DFT results

At the HISS level, a (100) slab of tetragonal triiron aluminide (Fe3Al) (I4/mmm) (6.0-Å-thick slab) shows a computed band gap Eg of 0.00 eV. Measurements on bulk Fe3Al (Fm-3m) find a band gap of 0 eV (metallic, no gap).
At the r²SCAN level, trigonal Ag1 Co1 (P-3m1) shows a computed band gap Eg of 0.00 eV.